{"formula": "NiCo3B4", "sg": "Pm", "xc": "r2SCAN meta-GGA", "average volume per atom [Å3/atom]": 8}